DFT results

a-InGaZnO (In:Ga:Zn = 5:1:6), O atom (bonded to 2 In and 2 Zn; 3.07 Å from the defect) at an O vacancy holding one H (charge -1; as H on metal; the missing O was bonded to 2 In and 2 Zn; nearest metals In at 1.6 Å, In at 1.9 Å, In at 2.5 Å, Zn at 2.5 Å and Zn at 2.8 Å) by HSE06 on r2SCAN geometries (remark: such values missed their lab check; a learned potential made the glass; it may ionize in a larger cell; metals trap two of the electrons, and in HSE06 such forms are almost never as stable as charge +1; includes a lasting rearrangement of the glass; the sign means little, as η is near 1) => ¹⁷O C_Q -2.87 MHz